Simulation summary

TlNbF6 [R-3] | HSE06 hybrid DFT | calculated smallest direct gap: 5.32 eV | calculated Eg (with SOC): 5.28 eV | calculated smallest direct gap including spin–orbit coupling (SOC): 5.28 eV
C10H24N2O2 [P21] | HSE06 hybrid DFT | calculated smallest direct gap: 6.32 eV | calculated Eg (with SOC): 6.25 eV
K3OsO4(OH)2 [P21/m] | HSE06 hybrid DFT | calculated smallest direct gap: 2.17 eV
Li4RhHfO6 [C2] | HSE06 hybrid DFT | calculated smallest direct gap: 1.77 eV
CsCaP3O9 [Pnma] | HSE06 hybrid DFT | calculated smallest direct gap: 7.27 eV | calculated Eg (with SOC): 7.15 eV
PtVO4 [I41md] | HSE06 hybrid DFT | calculated smallest direct gap: 2.36 eV | calculated Eg (with SOC): 2.06 eV
Bi6MgO8(SO4)2 [C2] | HSE06 hybrid DFT | calculated smallest direct gap: 4.32 eV | calculated Eg (with SOC): 3.98 eV | calculated smallest direct gap including spin–orbit coupling (SOC): 3.99 eV
Cs2UF8 [Imm2] | r2SCAN meta-GGA | calculated smallest direct gap: 3.28 eV | calculated Eg (with SOC): 2.73 eV